Computed values

Task: estimate the GFN1-xTB (tight binding) result for hexagonal ordered Ge0.75Sn0.25 (No. 187).
Answer: volume per atom 26.3 Å³/atom

Task: estimate the GGA-PBEsol result for rhombohedral TiBiFe2O6 (No. 146) (-2.4% uniaxial strain along [0001]).
Answer: volume per atom 11.2 Å³/atom

Task: estimate the HSE06@PBE result for tetragonal ordered HfGe0.5Si0.5O4 (No. 82) (+2% biaxial strain in the (100) plane).
Answer: theoretical band-gap energy 6.13 eV

Task: estimate the r²SCAN result for KMnSi2O6 (C2/c).
Answer: magnetic moment 0.40 μB/atom

Q: What does PET-OMAD-S (machine-learned potential) give for cubic Ge3N4 (No. 220) (+0.75% biaxial strain in the (111) plane)?
A: The energy relative to the unstrained structure is 1.662 meV atom⁻¹ and the mean in-plane stress σ_∥ (positive = tensile) is 3.113 GPa.

Task: estimate the PET-OMat-S (machine-learned potential) result for tetragonal BaPd2Bi2 (No. 123) (remark: without LO-TO splitting).
Answer: ω_max(Γ) 153 cm⁻¹

Q: What does PET-MAD-S 1.6 (machine-learned potential) give for Hf2W (Cmmm)?
A: The compression modulus is 115 GPa.

Q: What does r²SCAN give for Sr2SnTiO6 (I4/m)?
A: The volume per atom is 12.6 Å³/atom.

Task: estimate the r²SCAN+D3(BJ) result for rhombohedral ordered In0.6Ga0.4P (No. 160).
Answer: electron band mass 0.11 m_e

Task: estimate the GGA-PBE result for HgCdC2O6 (R-3) (+4.5% biaxial strain in the (0001) plane).
Answer: lattice parameter along the a axis 5.295 Å, unit-cell edge length c 15.82 Å, crystallographic density D_x 5.616 g/cm³, average distance from each atom to its closest neighbor 1.528 Å, minimum first-shell distance around Hg 2.474 Å and maximum first-shell Hg–neighbour separation r_max 2.474 Å

Task: estimate the GGA-PBEsol result for hexagonal TaNb5C6 (No. 174) (+2% biaxial strain in the (0001) plane).
Answer: volume per atom 12.2 Å³/atom

Q: What does GGA-PBE give for ZrAl2Sn (Pmm2) (-1% uniaxial strain along [100])?
A: The lattice parameter along the a axis is 3.046 Å, the b-axis length is 5.087 Å, the unit-cell edge length c is 5.193 Å, the crystallographic density D_x is 5.446 g/cm³, the maximum first-shell Al–neighbour separation r_max is 3.109 Å and the mean lateral strain ε_lat is 0.254 %.

Experiment gives unstrained HfSe2 (P-3m1) a band gap of 1.13 eV.
Q: What does GW (G0W0@PBE) give for 1T-HfSe2 (-0.5% biaxial strain in the (0001) plane)?
A: The theoretical band-gap energy is 0.82 eV.

Task: estimate the GGA-PBEsol result for hexagonal TiMoN2 (No. 187) (remark: without LO-TO splitting).
Answer: ω_max(Γ) 605 cm⁻¹

Task: estimate the MACE-MPA-0 (machine-learned potential) result for tetragonal Li2CrF6 (No. 136).
Answer: elastic constant C44 28.06 GPa, ν (Hill average) 0.248, longitudinal acoustic velocity (polycrystalline average) 5.441 km/s, v_t (polycrystal) 3.148 km/s and θ_D from elastic constants 465.6 K

Q: What does PBE+D3(BJ) give for tetragonal MgCuO2 (No. 123)?
A: The lowest q = 0 optical phonon frequency ν_opt (minus sign if imaginary) is -220.1 cm⁻¹.